Computed values

When the (100) surface plane of HfNbSn (space group I4/mmm, #139) (8.0 Å film) is calculated with r2SCAN, the workfunction is 4.35 eV.
When Al$_3$InNPAs$_2$ (space group Pmm2, #25) is calculated with GAM, the average volume per atom is 20.7 Å3/atom.
We ran HSE06 on HfCoSi (space group Pnma) and found that its theoretical bandgap energy is 0.00 eV.
We ran PBEsol on a (100) slab of CaFeNiAs$_2$ (about 8 Å thick) (remark: not the ground state) and found that its net spin moment is 0.28 μ_B/atom.
We ran r2SCAN on a neutral missing magnesium atom in MgYPd$_2$ (space group P4/mmm, #123) (32-atom cell) and found that its density of states within about 0.4 eV of the Fermi energy is 0.392 states/eV per atom.
We ran PBEsol on indium on the germanium site in Ag$_2$GeSiTe$_4$ (space group Fmm2, #42) (1 in 4) and found that its density of states within about 0.4 eV of the Fermi energy is 0.169 states/eV per atom.
We ran PBEsol on the (100) surface of BaCrO4 (space group I41/amd) (7.8 Å film) and found that its surface energy σ is 0.23 J m-2.
When the (100) surface plane of SrScPt$_2$Zn (space group I-4m2, #119) (10.4 Å film) is calculated with OFR2, the workfunction is 3.47 eV.